Calculated properties

With r2SCAN-L, we obtain for Ti$_{6}$O (P-31c) ((0001)-plane biaxial strain: -1%) a density of states within about 0.4 eV of the Fermi level of 0.807 states/eV per atom.
Calculations on Mo$_{3}$Te$_{2}$S$_{2}$ (C2/m) with N12 yield a theoretical band gap of 0.0 eV.